According to r²SCAN+rVV10, Ga(HF2)F2 (space group P21/c) has an average volume per atom of 11.0 Å³ per atom.
According to r2SCAN meta-GGA, triclinic Ta3Pt4C (space group P-1, #2) has a formation enthalpy of -0.64 eV/atom.
At the r²SCAN+U level, monoclinic Cu4MnTiO6 (space group Cm, #8) shows a net magnetization of 0.00 μ_B/atom.
At the r²SCAN+rVV10 level, monoclinic TiMnAuP (space group Cm, #8) shows a calculated band gap of 0.00 eV.